Computed values

We ran HSE06 hybrid DFT on triclinic Sc23ReSe24S24 (space group #1) and found that its computed band gap is 1.39 eV.